compound, space group, case, method, remark, result
SrMoPO2, #123, at 16 GPa, r2SCAN meta-GGA, -, electronic density of states near the Fermi level (within about 0.2 eV) 0.277 states/eV per atom
MnWC2 (manganese tungsten carbide), #194, on the lattice of MnWN2, r2SCAN meta-GGA, -, electronic density of states near the Fermi level (within about 0.2 eV) 0.218 states/eV per atom; maximum local spin moment 3.125 μB
Y-Ru-Zn compound Y3Ru2Zn4, #12, -, HSE06 hybrid DFT, -, electronic density of states near the Fermi level (within about 0.2 eV) 0.447 states/eV per atom
Ru-Pt-Al compound RuPt2Al4, #12, -, r2SCAN meta-GGA, -, electronic density of states near the Fermi level (within about 0.2 eV) 0.340 states/eV per atom; spin polarization ratio near the Fermi energy -9.64 %; maximum local spin moment 0.387 μB
Ni7AlGe2, I4/mmm, -, DFT (PBEsol), -, electronic density of states near the Fermi level (within about 0.2 eV) 0.457 states/eV per atom
Zr3Se5Te, #146, -1.5% biaxial strain in the (0001) plane, DFT (PBEsol), -, electronic density of states near the Fermi level (within about 0.2 eV) 0.104 states/eV per atom
Ba-Ni-Ga compound BaNiGa2, #63, -, EV93, -, electronic density of states near the Fermi level (within about 0.2 eV) 0.595 states/eV per atom
NbSn2Se2Te4, #156, -, HSE06 hybrid DFT, -, electronic density of states near the Fermi level (within about 0.2 eV) 0.637 states/eV per atom
Y2VNiO6, R-3, -, DFT (PBEsol), doubtful, electronic density of states near the Fermi level (within about 0.2 eV) 0.447 states/eV per atom; spin polarization ratio near the Fermi energy -99.95 %; maximum local spin moment 1.357 μB
AuCu2S2, I4/mmm, -, r2SCAN+rVV10, -, electronic density of states near the Fermi level (within about 0.2 eV) 0.193 states/eV per atom
Ta2VSiC4, #156, on the lattice of Ta2NbSiC4, r2SCAN meta-GGA, -, electronic density of states near the Fermi level (within about 0.2 eV) 0.540 states/eV per atom
Mn-Fe-Pd compound Mn2Fe5Pd3, #10, -, TM, doubtful, electronic density of states near the Fermi level (within about 0.2 eV) 0.797 states/eV per atom; spin polarization ratio near the Fermi energy -5.06 %; maximum local spin moment 2.895 μB